Simulation summary

r²SCAN+rVV10 shifted to the HSE06 gap run on triclinic C₁₂H₁₀F₃N₃O (P-1) finished: direct-transition absorption onset at α = 1 × 10⁴ cm⁻¹ = 4.73 eV, computed onset energy in excess of the band gap Eg = 0.00 eV, direct-transition absorption onset at α = 10 × 10⁴ cm⁻¹ = 4.83 eV, α_direct at λ = 589 nm = 0.00 per μm, limiting efficiency of a 0.5-micrometre-thick solar cell based on the direct absorption spectrum = 0.0 %
r²SCAN+rVV10 run on BeH2Br2 (C2/c) finished: mean atoms-in-molecules (AIM) charge on Be = 1.69 e, mean atoms-in-molecules (AIM) charge on H = 0.00 e, mean atoms-in-molecules (AIM) charge on Br = -0.84 e